First-principles data

Task: estimate the r²SCAN result for a (110)-oriented surface of MgAg₂In intermetallic (Fm3̄m, #225) (MgAg₂In-terminated, with MgAg₂In beneath).
Answer: tensile surface stress averaged over directions 2.0 N/m

Task: estimate the r²SCAN result for a (100)-oriented surface of Zr₂Au₂In intermetallic (P4/mbm, #127) (terminated by half a layer of In, with Au beneath).
Answer: tensile surface stress averaged over directions 3.1 N/m

Q: What does r²SCAN give for a (110)-oriented surface of Heusler Co₂TiSn (Fm3̄m, #225) (Co₂TiSn-terminated, with Co₂TiSn beneath)?
A: The tensile surface stress averaged over directions is 2.7 N/m.

Task: estimate the r²SCAN result for a (100)-oriented surface of scandium niobium germanide Sc₂Nb₃Ge₄ (Pnma, #62) (terminated by 2 Sc, with Ge beneath).
Answer: tensile surface stress averaged over directions 1.3 N/m

Q: What does r²SCAN give for a (101)-oriented surface of Y₆Ru₂In intermetallic (Immm, #71) (terminated by half a layer of In, with Ru beneath)?
A: The tensile surface stress averaged over directions is 0.5 N/m.

Task: estimate the r²SCAN result for a (112)-oriented surface of erbium platinum silicide ErPt₂Si₂ (P4/nmm, #129) (PtSi-terminated, with Er₂Pt₂Si₂ beneath).
Answer: tensile surface stress averaged over directions 2.3 N/m

Q: What does r²SCAN give for the (010) surface of Ca2Ag3Au (Cm) (ending in Ca2Ag3Au over Ca2Ag3Au)?
A: The tensile surface stress averaged over directions is 0.5 N/m.

Task: estimate the r²SCAN result for a (110)-oriented surface of MgHf₂In₃ intermetallic (Cmmm, #65) (terminated by half a layer of In, with In and Hf beneath).
Answer: tensile surface stress averaged over directions 1.5 N/m

Task: estimate the r²SCAN result for a (101)-oriented surface of strontium silver germanide SrAg₂Ge₂ (I4/mmm, #139) (terminated by half a layer of Sr, with Ag beneath).
Answer: tensile surface stress averaged over directions 0.4 N/m

Q: What does r²SCAN give for a (110)-oriented surface of strontium copper oxide Sr₂Cu₂O₅ (Pbam, #55) (O-terminated, with Cu beneath)?
A: The tensile surface stress averaged over directions is 1.0 N/m.

Task: estimate the r²SCAN result for a (001)-oriented surface of Zn₅TeSe₄ (I4̄m2, #119) (terminated by half a layer of Zn, with Se, Zn, Se, Zn and Te beneath).
Answer: tensile surface stress averaged over directions -0.2 N/m

Task: estimate the r2SCAN+rVV10 result for a (010)-oriented surface of lead sulfide Pb₆S₅ (C2/m, #12) (terminated by half a layer of Pb₂S, with Pb₂S and S beneath).
Answer: tensile surface stress averaged over directions 0.1 N/m

Q: What does r²SCAN give for a (103)-oriented surface of TaNb₂Mo₃ intermetallic (P4/mmm, #123) (TaNb₂Mo₃-terminated, with TaNb₂Mo₃ beneath)?
A: The tensile surface stress averaged over directions is 3.8 N/m.

Q: What does r2SCAN+rVV10 give for a (001)-oriented surface of Cu₂CdGeTe₂Se₂ (C2, #5) (terminated by half a layer of Cd, with Te beneath)?
A: The tensile surface stress averaged over directions is 0.2 N/m.

Task: estimate the r²SCAN result for a (0001)-oriented surface of ilmenite-type lithium metaniobate (R3̄, #148) (Li-terminated, with 3 O beneath).
Answer: tensile surface stress averaged over directions -0.8 N/m

Q: What does r²SCAN give for a (101)-oriented surface of Zr₂Co intermetallic (I4/mcm, #140) (Zr-terminated, with Co beneath)?
A: The tensile surface stress averaged over directions is 1.7 N/m.

Q: What does r²SCAN give for a (101)-oriented surface of distrontium rhodate (Sr₂RhO₄) (I4/mmm, #139) (terminated by half a layer of O, with Sr beneath)?
A: The tensile surface stress averaged over directions is 0.9 N/m.

Task: estimate the r²SCAN result for a (021)-oriented surface of titanium boride Ti₅B₆ (Cmmm, #65) (terminated by half a layer of Ti, with Ti, Ti and B beneath).
Answer: tensile surface stress averaged over directions 1.2 N/m

Q: What does r²SCAN give for a (100)-oriented surface of V₄SiC₂ (Cmcm, #63) (V₄SiC₂-terminated, with V₄SiC₂ beneath)?
A: The tensile surface stress averaged over directions is 2.0 N/m.

Q: What does r²SCAN give for a (001)-oriented surface of La₅Ru₂Sn intermetallic (I4/mcm, #140) (terminated by half a layer of Sn, with 2 La beneath)?
A: The tensile surface stress averaged over directions is 0.3 N/m.

Task: estimate the r²SCAN result for a (001)-oriented surface of strontium aluminum silicide Sr₃Al₂Si₂ (Immm, #71) (Sr-terminated, with Si beneath).
Answer: tensile surface stress averaged over directions 1.0 N/m

Q: What does r²SCAN give for a (011)-oriented surface of KHg2-type SrAl₂ (Sr-terminated, with Al beneath)?
A: The tensile surface stress averaged over directions is 0.9 N/m.

Q: What does r²SCAN give for a (101̄0)-oriented surface of NiPt₃ intermetallic (P6₃/mmc, #194) (NiPt-terminated, with 2 Pt beneath)?
A: The tensile surface stress averaged over directions is 2.6 N/m.

Q: What does r²SCAN give for a (111)-oriented surface of rhodium monohydride (RhH) (Fm3̄m, #225) (terminated by half a layer of H, with Rh beneath)?
A: The tensile surface stress averaged over directions is 2.4 N/m.

Task: estimate the r2SCAN+rVV10 result for a (112)-oriented surface of mercury zinc telluride HgZnTe₂ (P4̄m2, #115) (Te-terminated, with HgZn beneath).
Answer: tensile surface stress averaged over directions 0.4 N/m

Q: What does r²SCAN give for a (001)-oriented surface of MnP-type molybdenum monoarsenide (As-terminated, with Mo beneath)?
A: The tensile surface stress averaged over directions is 2.0 N/m.

Q: What does r2SCAN+rVV10 give for a (010)-oriented surface of selenious anhydride (SeO₂) (P2₁2₁2₁, #19) (Se-terminated, with O beneath)?
A: The tensile surface stress averaged over directions is -0.2 N/m.

Task: estimate the r2SCAN+rVV10 result for the (10-1) surface of InSb2S4F (C2/m) (ending in S over SbF).
Answer: tensile surface stress averaged over directions 0.4 N/m

Q: What does r²SCAN give for a (111̄)-oriented surface of FeHC₅O₄ (C2/m, #12) (O-terminated, with FeHC beneath)?
A: The tensile surface stress averaged over directions is -0.5 N/m.

Task: estimate the r²SCAN result for a (100)-oriented surface of Zn₃Al₅ intermetallic (P4/mmm, #123) (terminated by half a layer of Zn₂Al₂, with ZnAl₃ beneath).
Answer: tensile surface stress averaged over directions 1.4 N/m

Task: estimate the r²SCAN result for a (110)-oriented surface of Nb₇Mo intermetallic (P4/mmm, #123) (Nb₇Mo-terminated, with Nb₇Mo beneath).
Answer: tensile surface stress averaged over directions 2.9 N/m

Q: What does r²SCAN give for a (001)-oriented surface of Ca₂In₉Ga intermetallic (P4/mmm, #123) (terminated by half a layer of InGa, with 2 In beneath)?
A: The tensile surface stress averaged over directions is 0.9 N/m.